Within PBE+D3(BJ), a sheet of AgP<sub>2</sub>BiSe<sub>6</sub> [R-3, rhombohedral] (2-layer stack) is found to have an E<sub>vac</sub> − E<sub>VBM</sub> of 5.43 eV.
As measured, In2O3 (Ia-3) has an ionisation energy of 8.15 eV. Within r2SCAN+D3(BJ)-ATM, a (010)-oriented Rh2O3(II)-type In<sub>2</sub>O<sub>3</sub> surface (11.0 Å thick film) is found to have an E<sub>vac</sub> − E<sub>VBM</sub> of 6.60 eV.
Within r2SCAN+D3(BJ), a sheet of Bi<sub>3</sub>SbSe<sub>3</sub>Te<sub>3</sub> [Cm, monoclinic] (1 ML) (remark: doubtful) is found to have an E<sub>vac</sub> − E<sub>VBM</sub> of 5.62 eV.
a (100)-oriented HfO<sub>2</sub> surface [P4<sub>2</sub>/nmc, tetragonal] (10.7 Å thick film) was studied in HSE06@PBE, where its E<sub>vac</sub> − E<sub>VBM</sub> equals 6.89 eV.
Within HSE06@PBE, a (010)-oriented ordered Ge<sub>0.5</sub>Si<sub>0.5</sub>O<sub>2</sub> surface [P2<sub>1</sub>/c, monoclinic] (4.3 Å thick film) is found to have an E<sub>vac</sub> − E<sub>VBM</sub> of 10.02 eV.
Within RPBE, a (100)-oriented Al<sub>3</sub>As<sub>2</sub>Bi surface [I-4m2, tetragonal] (10.4 Å thick film) is found to have an E<sub>vac</sub> − E<sub>VBM</sub> of 4.30 eV.
a (010)-oriented Ag<sub>4</sub>GeCS<sub>6</sub> surface [Cm, monoclinic] (17.7 Å thick film) was studied in DFT-r2SCAN, where its E<sub>vac</sub> − E<sub>VBM</sub> equals 5.73 eV.
Within PBEsol+U, a (100)-oriented CoNbO<sub>4</sub> surface [C2/m, monoclinic] (5.8 Å thick film) is found to have an E<sub>vac</sub> − E<sub>VBM</sub> of 8.18 eV.
In experiments on SiO2 (amorphous), the ionisation energy is 9.4 eV. Within PBE+D3, a (110)-oriented surface of orthorhombic tridymite (SiO<sub>2</sub>) [C222<sub>1</sub>, orthorhombic] (4.4 Å thick film) is found to have an E<sub>vac</sub> − E<sub>VBM</sub> of 8.39 eV.
Within vdW-DF-C09, the (10-10) surface of SnC [P63mc] (6.2 Å film, hydrogen-capped) is found to have an E<sub>vac</sub> − E<sub>VBM</sub> of 4.64 eV.
The (001) surface of alpha-TeO2 [P41212] (9.3 Å film) was studied in DFT (LDA), where its E<sub>vac</sub> − E<sub>VBM</sub> equals 5.59 eV.
A sheet of ordered Sn<sub>0.75</sub>Ge<sub>0.25</sub>Se was studied in revTPSS (remark: doubtful), where its E<sub>vac</sub> − E<sub>VBM</sub> equals 4.39 eV.
a (11-20)-oriented CuInO<sub>2</sub> surface [P3m1, trigonal] (6.9 Å thick film) was studied in DFT-PBEsol, where its E<sub>vac</sub> − E<sub>VBM</sub> equals 4.68 eV.
Within DFT-PBEsol, a (010)-oriented Sr<sub>2</sub>CuO<sub>3</sub> surface [Immm, orthorhombic] (7.8 Å thick film) is found to have an E<sub>vac</sub> − E<sub>VBM</sub> of 3.60 eV.
A sheet of ordered In<sub>0.5</sub>Ga<sub>0.5</sub>Se [P3m1, trigonal] (4-layer stack) was studied in PBE+D3(BJ), where its E<sub>vac</sub> − E<sub>VBM</sub> equals 5.44 eV.
Within DFT-r2SCAN, a (100)-oriented ordered Mg<sub>0.2</sub>Zn<sub>0.8</sub>O surface [I-4, tetragonal] (3.6 Å thick film) is found to have an E<sub>vac</sub> − E<sub>VBM</sub> of 6.56 eV.